hexagonal MoW2N3 [P-62m], (10-10) facet, film thickness 17.2 Å / DFT-PBE / average nearest-neighbor distance: 2.158 Å / film thickness (nucleus to nucleus): 15.69 Å / shortest interatomic distance: 2.074 Å
trigonal ZnSiN2 [P3m1], neutral Si self-interstitial, simulation box of 36 atoms / DFT (LDA) / maximum host-atom displacement: 1.735 Å